DFT results

1. Y2ScAlN4 (R-3m, #166): DFT-PBEsol formation enthalpy -1.68 eV per atom
2. HfZr2NbO8 (Pmm2, #25): SevenNet-l3i5 (machine-learned potential) formation enthalpy -3.08 eV per atom
3. TiNiAl (Amm2, #38): SevenNet-l3i5 (machine-learned potential) formation enthalpy -0.51 eV per atom
4. Na4Co4PAs3 (Pmm2, #25): PET-OMat-S (machine-learned potential) formation enthalpy -0.38 eV per atom
5. LuScSi2O7 (C2/m, #12), C2 order with 67% unlike pairs: DFT-r2SCAN formation enthalpy -3.50 eV per atom
6. Li2MnF6 (P42/mnm, #136): DFT-r2SCAN (remark: doubtful: it includes the strain energy of another functional's geometry) formation enthalpy -2.95 eV per atom
7. NaMgGaO3 (C2/c, #15): DFT-PBEsol formation enthalpy -1.93 eV per atom
8. MnCo7 (P4/mmm): PET-OMat-S (machine-learned potential) formation enthalpy 0.04 eV per atom
9. Ag2MnSn (Fm-3m, #225): PET-OMat-S (machine-learned potential) formation enthalpy 0.15 eV per atom
10. FeCoB2 (I-4m2): AM05 (remark: doubtful: it includes the strain energy of another functional's geometry) formation enthalpy -0.47 eV per atom
11. ReMoS4, sheet: PW91 formation enthalpy -0.61 eV per atom
12. GePb2O6 (C222): DFT-r2SCAN (remark: doubtful: it includes the strain energy of another functional's geometry) formation enthalpy -0.89 eV per atom
13. CdBe2Te3 (C222, #21): DFT-PBEsol formation enthalpy -0.17 eV per atom
14. clinopyroxene CoGeO3, spins ferromagnetic: DFT-r2SCAN formation enthalpy -1.58 eV per atom
15. wurtzite GaP (P63mc): PBE+D3 formation enthalpy -0.43 eV per atom [experiment: GaP (F-43m): formation enthalpy = -101 kJ/mol]
16. TiNiSi4 (Amm2, #38): MACE-MPA-0 (machine-learned potential) formation enthalpy -0.26 eV per atom
17. NiHfO3 (R-3, #148): AM05 (remark: doubtful: it includes the strain energy of another functional's geometry) formation enthalpy -2.14 eV per atom
18. m-Ni4B3: DFT-r2SCAN (remark: doubtful: it includes the strain energy of another functional's geometry) formation enthalpy -0.28 eV per atom [experiment: Ni4B3 (orthorhombic, Pnma): formation enthalpy = -179.1 kJ/mol (298 K)]
19. In3GaAs2Bi2 (P-4m2): DFT-PBE formation enthalpy -0.09 eV per atom
20. K2Co2Zn4O7 (Pnnm, #58): PBE+U formation enthalpy -1.60 eV per atom
21. AgSn (P63/mmc): DFT-r2SCAN formation enthalpy 0.09 eV per atom
22. K4PI (R-3m, #166): DFT (LDA) formation enthalpy -0.86 eV per atom
23. TiTa2V5C4 (P3m1, #156): DFT-PBEsol formation enthalpy -0.51 eV per atom
24. TiSiC2 (P63mc, #186): TPSS formation enthalpy -0.17 eV per atom
25. TiWCN (P3, #143): PET-OMat-S (machine-learned potential) formation enthalpy -0.56 eV per atom
26. Ca6TbFe4Sb13 (P4/m, #83): DFT-PBE formation enthalpy -0.48 eV per atom
27. K3Na3Au6As4 (Cm, #8): DFT-PBEsol formation enthalpy -0.38 eV per atom
28. Bi5Sb3Se12 (Pm): MACE-MPA-0+D3(BJ) (machine-learned potential) formation enthalpy -0.38 eV per atom
29. ScCuSTe (Pmm2): DFT (LDA) (remark: doubtful: it includes the strain energy of another functional's geometry) formation enthalpy -0.99 eV per atom
30. Ge3Si5 (Pm, #6): DFT-r2SCAN (remark: doubtful: it includes the strain energy of another functional's geometry) formation enthalpy 0.02 eV per atom
31. Yb2SnTiO6 (P4/mmm, #123): DFT-r2SCAN (remark: doubtful: it includes the strain energy of another functional's geometry) formation enthalpy -3.06 eV per atom
32. RePtSb (F-43m, #216): SevenNet-0 (machine-learned potential) formation enthalpy 0.50 eV per atom